First-principles data

rhombohedral Pt2Se3 (R-3m) | r²SCAN+rVV10 | shear modulus 34 GPa | Young's modulus 86 GPa
tetragonal BaCaFe2O5 (P4/mmm) | r²SCAN+U | shear modulus 70 GPa | Young's modulus 179 GPa